DFT results

According to rev-vdW-DF2, Hf(cyclo[C(CH2)CHCHCHCH])(MeCp) adsorbed on Hf/N-terminated HfN(100) (remark: an adsorbate's ring lies on the surface, and has nearly left its metal) has a shortest Hf-N distance (adsorbate Hf, surface N) of 2.12 Å, a shortest bond from adsorbate Hf to surface Hf of 3.09 Å, a shortest C-Hf distance (adsorbate C, surface Hf) of 2.50 Å, a longest Hf-C bond length in the adsorbate of 2.56 Å, a r(Hf–H) within the adsorbate of 2.27 Å and a longest intra-adsorbate C-C bond length of 1.50 Å.